DFT results

Compound, Symmetry, System, Method, Remark, Result
FeIn2S4, I-4, "-1.5% biaxial strain in the (110) plane, other dimensions held", DFT (PBEsol), -, density of states N(E) averaged over approximately E_F ± 0.2 eV 0.518 states/eV per atom; degree of spin polarisation around E_F -99.97 %; maximum spin magnetic moment on a single atom 3.157 μ_B; elastic strain energy 2.883 meV/atom; avg. in-plane stress (+ = tension) -1.274 GPa
diindium selenide, Fmm2, keeping the In2Te lattice, DFT (r2SCAN), -, density of states N(E) averaged over approximately E_F ± 0.2 eV 0.134 states/eV per atom
Al3Cd4AgBa2, P-4m2, -, WC, -, density of states N(E) averaged over approximately E_F ± 0.2 eV 0.537 states/eV per atom
NiCoPt2Ge2, P-4m2, -, DFT (PBEsol), -, density of states N(E) averaged over approximately E_F ± 0.2 eV 0.449 states/eV per atom
SrCuPb, P63/mmc, on the lattice of SrCuGe, DFT (r2SCAN), -, density of states N(E) averaged over approximately E_F ± 0.2 eV 0.536 states/eV per atom
GaAgLa2, Fm-3m, -, r²SCAN+rVV10, -, density of states N(E) averaged over approximately E_F ± 0.2 eV 0.898 states/eV per atom; mean Fermi velocity ⟨v_F⟩ 2.576 10⁵ m/s
PtIr7, Fmm2, -, optB88-vdW, -, density of states N(E) averaged over approximately E_F ± 0.2 eV 1.280 states/eV per atom
TlInTe, C2/m, on the lattice of TlInSe, DFT (PBEsol), -, density of states N(E) averaged over approximately E_F ± 0.2 eV 0.332 states/eV per atom
Al4CuRu, C2/m, +3% [100] uniaxial strain, revTPSS, -, density of states N(E) averaged over approximately E_F ± 0.2 eV 0.245 states/eV per atom
In3Au4Sb3, P3m1, -, r²SCAN+D3(BJ), -, density of states N(E) averaged over approximately E_F ± 0.2 eV 0.343 states/eV per atom
GaIr3, Fm-3m, -, LAK, -, density of states N(E) averaged over approximately E_F ± 0.2 eV 0.667 states/eV per atom; mean Fermi velocity ⟨v_F⟩ 3.406 10⁵ m/s; degree of spin polarisation around E_F -21.41 %; maximum spin magnetic moment on a single atom 1.065 μ_B
alpha-elemental tin, -, -, MS2, -, density of states N(E) averaged over approximately E_F ± 0.2 eV 0.037 states/eV per atom
Al2Fe7, P-3m1, -, PBEsol+SOC, -, density of states N(E) averaged over approximately E_F ± 0.2 eV 0.868 states/eV per atom; maximum spin magnetic moment on a single atom 2.265 μ_B; largest magnitude of the atomic orbital moment μ_L 0.063 μ_B
GaCu3Ca2, R-3m, -, DFT (r2SCAN), -, density of states N(E) averaged over approximately E_F ± 0.2 eV 0.512 states/eV per atom; polycrystalline shear modulus in the Voigt-Reuss-Hill approximation 31.35 GPa; VRH Young's modulus 81.73 GPa; C11 120.8 GPa; C12 46.97 GPa; C13 43.49 GPa
Cs2CrClBr5, I4mm, +1.2% biaxial strain in the (001) plane, DFT (r2SCAN), -, density of states N(E) averaged over approximately E_F ± 0.2 eV 1.166 states/eV per atom; degree of spin polarisation around E_F 57.00 %; maximum spin magnetic moment on a single atom 2.836 μ_B; elastic strain energy 0.906 meV/atom; avg. in-plane stress (+ = tension) 0.171 GPa
NiCu3Pd4Mn, Fmm2, 2 GPa, DFT (PBEsol), -, density of states N(E) averaged over approximately E_F ± 0.2 eV 0.644 states/eV per atom; degree of spin polarisation around E_F -4.67 %; maximum spin magnetic moment on a single atom 3.543 μ_B
Pt6ZrY, P4/mmm, -, MGGAC, -, density of states N(E) averaged over approximately E_F ± 0.2 eV 0.390 states/eV per atom
HfNb2MoC4, C2/m, -, LAK, -, density of states N(E) averaged over approximately E_F ± 0.2 eV 0.406 states/eV per atom
CaIrAl4Si2, P4/mmm, -, HSE12, -, density of states N(E) averaged over approximately E_F ± 0.2 eV 0.127 states/eV per atom
MgSiCo2, Fm-3m, -, DFT (PBEsol), -, density of states N(E) averaged over approximately E_F ± 0.2 eV 0.544 states/eV per atom; mean Fermi velocity ⟨v_F⟩ 2.801 10⁵ m/s; polycrystalline shear modulus in the Voigt-Reuss-Hill approximation 97.27 GPa; VRH Young's modulus 248.2 GPa; C11 289.1 GPa; C12 132.2 GPa
RuZrTaN2, R3m, -, DFT (PBEsol), -, density of states N(E) averaged over approximately E_F ± 0.2 eV 0.561 states/eV per atom
1T-NbS2, P-3m1, +2.4% uniaxial strain along [1-100], r²SCAN+rVV10, -, density of states N(E) averaged over approximately E_F ± 0.2 eV 0.616 states/eV per atom; mean Fermi velocity ⟨v_F⟩ 4.487 10⁵ m/s
Ge2Ga2S5, P-3m1, -, LDA (VWN), -, density of states N(E) averaged over approximately E_F ± 0.2 eV 0.121 states/eV per atom
Cu8V, I4/mmm, "uniaxial ε_[001] = +4.5%, ε_⊥ = 0", DFT (PBEsol), not the ground state, density of states N(E) averaged over approximately E_F ± 0.2 eV 0.713 states/eV per atom; degree of spin polarisation around E_F 39.75 %; maximum spin magnetic moment on a single atom 1.793 μ_B; σ_uniaxial (tensile > 0) 7.777 GPa